Computed values

Compound	Symmetry	Case	Method	Remark	Result	lab value
GaAl5As6	C222	-	GGA-PBEsol	-	S-wave velocity of the polycrystalline material 3.176 km/s; elastic Debye temperature θD 370.4 K	-
ordered HgSe0.25S0.5Te0.25	Pm	-	HSE	-	mixing energy relative to Hg4S3Te and Hg4Se3Te in the Amm2 structure 4.537 meV atom⁻¹	-
Al2O3	P63/mmc	at 12 GPa	rSCAN	-	computed energy gap 5.72 eV	Al2O3 (phase not stated) at ambient pressure: band gap 8.7 eV
La4O2Te3S	Cm	-	r²SCAN	-	formation energy -2.62 eV/atom	-
Mg2LaTaO6	P21/c	-	r²SCAN	-	formation energy -3.14 eV/atom	-
La2O2Te	P-3m1	-	GGA-PBEsol	-	electron band mass 0.70 m_e	-
A15 Nb3Si	Pm-3n	-	WC	-	average DOS within approximately ±0.2 eV of the Fermi level 1.363 states/eV per atom	-
ordered HgSe0.6Te0.4	Imm2	-	r²SCAN	without LO-TO splitting	highest-frequency Γ mode without LO–TO splitting 168 cm⁻¹	-
Ta3GeC	Cmcm	-	GGA-PBEsol	-	average DOS within approximately ±0.2 eV of the Fermi level 0.386 states/eV per atom; shear modulus (VRH average) 120.7 GPa; Hill Young's modulus EH 310.8 GPa; polycrystalline Poisson's ratio ν (Hill average) 0.288; polycrystalline P-wave velocity 5.277 km/s; S-wave velocity of the polycrystalline material 2.880 km/s	-
ordered Cd0.25Zn0.75Se0.5Te0.5	Cm	+2.4% biaxial strain in the (001) plane	Stillinger-Weber (force field)	-	lowest Γ-point phonon frequency excluding acoustic modes (imaginary reported as negative) 70.33 cm⁻¹	-
ordered MnIn0.5Ga0.5	P4/mmm	on the lattice of Ti2InGa	PET-OMat-S (machine-learned potential)	without LO-TO splitting	highest-frequency Γ mode without LO–TO splitting 163 cm⁻¹	-
Zn4SSe2Te	Cm	-	SevenNet-0 (machine-learned potential)	-	average volume per atom 24.2 Å3/atom	-